Simulation summary

gaseous ZrHCl, name: chlorohydridozirconium by ωB97M-V//ωB97X-D3(BJ) -> Zr 5s component of the MO emptied upon vertical ionization 48 %, Zr 4d component of the MO emptied upon vertical ionization 45 %, ionized-orbital character not attributable to occupied free-atom shells (vertical ionization) 5 %, RMS radius of the orbital vacated by vertical ionization 1.8 angstrom
gaseous ZrOF, name: fluorooxozirconium by ωB97M-V//ωB97X-D3(BJ) -> Zr 5s component of the MO emptied upon vertical ionization 61 %, Zr 4d component of the MO emptied upon vertical ionization 28 %, ionized-orbital character not attributable to occupied free-atom shells (vertical ionization) 9 %, RMS radius of the orbital vacated by vertical ionization 1.9 angstrom